Simulation summary

oxygen-vacancy–fluorine complex near the interface of an amorphous Al2O3 film on amorphous SiO2, distance from interface 1 into the amorphous Al2O3: 5.2 Å by HISS (remark: one site in one model; a metastable level in HSE06; the same calculation in HSE06 missed its lab check) => Fermi level above the amorphous Al2O3 VBM at which charge states 0 and -1 have equal formation energy 5.30 eV